Simulation summary

crystal, case, theory, remark, result
interstitial carbon within the layer of free-standing single-layer 1T-SnS2, -, DFT-HSE06, "the same atoms are lower as another defect; such sites, shapes and spins missed their lab check", "N_↑ − N_↓ (q = 0) 0.0 Bohr magnetons; nearest-neighbour C–S distance in charge state 0 1.75 angstrom; Bader (QTAIM) charge of the C atom, q = 0 -0.79 e; N_↑ − N_↓ (q = -1) 1 Bohr magnetons; nearest-neighbour C–S distance in charge state -1 1.75 angstrom; Bader (QTAIM) charge of the C atom, q = -1 -0.79 e"
O vacancy with added N near the amorphous SiO2/amorphous InGaZnO4 interface (model 2), "depth in a-InGaZnO4 = 0.5 Å, relative to interface 1", DFT-HSE06, one site in one model, "total spin magnetization in charge state 0 1 Bohr magnetons; d_min of the N atom (bond to Si, q = 0) 1.751 angstrom; intrinsic atomic orbital (IAO) partial charge of N in charge state 0 -0.88 e; largest Hirshfeld-projected spin on any one atom, an N atom, charge state 0 0.79 Bohr magnetons"
In-site Mg with added H close to the a-HfO2/a-In2O3 interface, "depth in a-In2O3 = 3.0 Å, relative to interface 1", DFT-HSE06, one site in one model, total spin magnetization in charge state 0 0.00 Bohr magnetons
a regular Si-Si bond with added NH near the interface of SiO2 on Si(001) (model 3), 1.6 Å into the Si from interface 1, DFT-HSE06, one site in one model, total spin magnetization in charge state 0 0.00 Bohr magnetons
one F atom on free-standing monolayer 1H-MoS2 with O in place of one S of the upper face, where it lands from above, rev-vdW-DF2 on r2SCAN+rVV10 geometries, -, total spin magnetic moment 1 Bohr magnetons
a Si vacancy near the interface of SiO2 on 4H-SiC(11-20), "6.8 Å into the 4H-SiC from interface 2, at a site bonded to 4 C", DFT-HSE06, one site in one model; the defect moves or rebonds away from this site, total spin magnetization in charge state +2 0.00 Bohr magnetons; shortest C-C distance across the vacancy in charge state +2 1.51 angstrom
single Al adatom on a freestanding 1T-PtS2 monolayer, -, DFT-HSE06, "the same atoms are lower as another defect; such sites, shapes and spins missed their lab check", "N_↑ − N_↓ (q = -1) 0.0 Bohr magnetons; nearest-neighbour Al–S distance in charge state -1 2.19 angstrom; vertical height of Al above the outermost atomic layer of the monolayer, charge state -1 0.36 angstrom; Bader (QTAIM) charge of the Al atom, q = -1 2.24 e"
extra O atom at an interstitial site near the amorphous Al2O3/amorphous InGa3Zn2O8 interface, "1.2 Å into the amorphous Al2O3 from interface 2, bonded to 1 Ga + 1 O + 1 Zn at charge +2, bonded to 2 Al + 1 Zn at charge -2", DFT-HSE06, one site in one model, "total spin magnetization in charge state 0 0.00 Bohr magnetons; nearest-neighbour distance of the O atom (O–O), q = 0 1.473 angstrom; intrinsic atomic orbital (IAO) partial charge of O in charge state 0 -0.45 e"
"vacant O site with 2 N occupying 2 adjacent O sites, near the amorphous HfO2/amorphous In3GaZn2O8 interface", "depth in a-In3GaZn2O8 = 0.5 Å, relative to interface 1", DFT-HSE06, one site in one model, "total spin magnetization in charge state -1 1 Bohr magnetons; largest Hirshfeld-projected spin on any one atom, an Zn atom, charge state -1 0.26 Bohr magnetons"
interstitial hydrogen near the interface between Si4O5N2 and Si(001), "0.9 Å into Si from interface 1, 1 N bond(s) at q = +1, 1 Si bond(s) at q = -1", DFT-HSE06, one site in one model, "total spin magnetization in charge state 0 1 Bohr magnetons; d_min of the H atom (bond to Si, q = 0) 1.526 angstrom; intrinsic atomic orbital (IAO) partial charge of H in charge state 0 -0.09 e; largest Hirshfeld-projected spin on any one atom, an Si atom, charge state 0 0.27 Bohr magnetons"
an O vacancy with added 2 F near the interface of amorphous Al2O3 on amorphous In3GaZn2O8, 6.7 Å into the amorphous In3GaZn2O8 from interface 2, DFT-HSE06, one site in one model, total spin magnetization in charge state 0 0.00 Bohr magnetons
interstitial Fe inside the layer in free-standing monolayer 2H-MoS2, -, DFT-HSE06, "the same atoms are lower as another defect; such sites, shapes and spins missed their lab check", "N_↑ − N_↓ (q = +2) 2 Bohr magnetons; nearest-neighbour Fe–Mo distance in charge state +2 2.23 angstrom; Bader (QTAIM) charge of the Fe atom, q = +2 0.60 e; N_↑ − N_↓ (q = +1) 3 Bohr magnetons; nearest-neighbour Fe–Mo distance in charge state +1 2.21 angstrom; Bader (QTAIM) charge of the Fe atom, q = +1 0.60 e"
Ga dangling bond (backed by three N) with added OH near the interface of SiO2 on the polar faces of GaN, "0.7 Å from the SiO2/Ga-face GaN(0001) interface (interface 1), on the GaN side", DFT-HSE06, one site in one model; the defect moves or rebonds away from this site, total spin magnetization in charge state +2 0.00 Bohr magnetons
V_O + 2 H near the a-Al2O3/a-InGaZnO4 interface, "depth in a-InGaZnO4 = 2.5 Å, relative to interface 2", DFT-HSE06, one site in one model, total spin magnetization in charge state +2 0.00 Bohr magnetons
single C adatom on a freestanding 1T-HfS2 monolayer, -, DFT-HSE06, "the same atoms are lower as another defect; such sites, shapes and spins missed their lab check", "N_↑ − N_↓ (q = +2) 0.0 Bohr magnetons; nearest-neighbour C–S distance in charge state +2 1.67 angstrom; Bader (QTAIM) charge of the C atom, q = +2 -0.77 e; N_↑ − N_↓ (q = +1) 1 Bohr magnetons; nearest-neighbour C–S distance in charge state +1 1.73 angstrom; Bader (QTAIM) charge of the C atom, q = +1 -0.83 e"
O vacancy in the vicinity of the a-SiO2/a-Al2O3 interface, "within a-Al2O3, 2.1 Å beyond interface 1, first shell of 3 Al", DFT-HSE06, one site in one model, total spin magnetization in charge state +2 0.00 Bohr magnetons; shortest Al-Al distance across the vacancy in charge state +2 3.22 angstrom